SrAgIn2Sn (I4mm, No. 107), neutral antisite Sn on the In sublattice, 25-atom simulation cell, with respect to the elemental phases by DFT (r2SCAN) -> E_form 0.39 eV
Ruddlesden-Popper dibarium stannate (I4/mmm, No. 139), Ru incorporated on the Sn sublattice, substituted fraction x = 1/5 by r²SCAN+D3(BJ) -> net μ_spin per cell 2 μ_B, highest spin magnetic moment among all atomic sites 1.240 μ_B
Sr2CaPbSe4 (P2/m, No. 10), neutral antisite Ca on the Pb sublattice, 32-atom simulation cell, with respect to the elemental phases by DFT-PBEsol -> E_form -3.07 eV
Cd3SnTe4 (I-42m), neutral Cd-on-Sn antisite, 32-atom cell by hybrid DFT (HSE06) -> theoretical widest DOS gap near the Fermi level E_F 0.963 eV, theoretical E_gap (HOMO-LUMO) 0.963 eV